{"formula": "ZrPtGe2(100) surface", "sg": "Pmn2_1", "case": "8.1 Å film", "xc": "r²SCAN", "workfunction [eV]": 4.13}
{"formula": "AgFeAs(001) surface", "sg": "P4/nmm", "case": "6.1 Å film", "xc": "GGA-PBE", "remark": "doubtful", "workfunction [eV]": 3.53}